Simulation summary

When a Zn atom (bonded to 4 O at 1.91 to 2.06 Å) in InGaZnO4 (amorphous, low density, 5.53 g/cm³) (melt-quench model no. 6, without defects) is calculated with HSE06 on r2SCAN geometries (remark: such values missed their lab check; a learned potential made the glass), the ⁶⁷Zn C_Q is -24.8 MHz.